With PET-OMat-S (machine-learned potential), we obtain for tetragonal Al4RuCr3 (P4/mmm, #123) a lowest optical-branch frequency at the BZ center (negative for an imaginary mode) of 110.1 cm^-1.
Calculations on rhombohedral InHgPTe (R3m, #160) with SOGGA yield a lowest optical-branch frequency at the BZ center (negative for an imaginary mode) of 26.38 cm^-1.
Calculations on hexagonal Al23Cr4 (P6_3/mmc, #194) with GGA-PBEsol yield a lowest optical-branch frequency at the BZ center (negative for an imaginary mode) of 66.69 cm^-1.
With LDA, we obtain for rhombohedral InTiCl6 (R-3, #148) a lowest optical-branch frequency at the BZ center (negative for an imaginary mode) of 83.44 cm^-1.
With GGA-PBEsol, we obtain for cubic AlFeRuMn (F-43m, #216) (remark: not the ground state) a lowest optical-branch frequency at the BZ center (negative for an imaginary mode) of 241.5 cm^-1.
With HSE, we obtain for orthorhombic Al2Rh3Ir3 (Pmmm, #47) a lowest optical-branch frequency at the BZ center (negative for an imaginary mode) of 71.70 cm^-1.
Calculations on triclinic Ta2Sb2SO (P-1, #2) with MACE-MPA-0 (machine-learned potential) yield a lowest optical-branch frequency at the BZ center (negative for an imaginary mode) of 48.62 cm^-1.
Calculations on tetragonal Pt5Pd4Co4 (I4/m, #87) with EAM (force field) yield a lowest optical-branch frequency at the BZ center (negative for an imaginary mode) of 64.30 cm^-1.
Calculations on CaF2-type NiSi2 (+0.75% biaxial strain parallel to (001)) with SevenNet-l3i5 (machine-learned potential) yield a lowest optical-branch frequency at the BZ center (negative for an imaginary mode) of 260.6 cm^-1.
Calculations on monoclinic Mg6S2Se3Te (Pm, #6) with PET-MAD-S 1.6 (machine-learned potential) yield a lowest optical-branch frequency at the BZ center (negative for an imaginary mode) of 46.84 cm^-1.
With SevenNet-l3i5 (machine-learned potential), we obtain for CuInOTe (P4/nmm) a lowest optical-branch frequency at the BZ center (negative for an imaginary mode) of -36.75 cm^-1.
Calculations on tetragonal La2Mg2Sb2O (I4/mmm, #139) with GGA-PBEsol yield a lowest optical-branch frequency at the BZ center (negative for an imaginary mode) of 69.91 cm^-1.